First-principles data

Q: What does DFT (LDA) give for Pd6SnY [#225]?
A: The E_form is -0.70 eV/atom.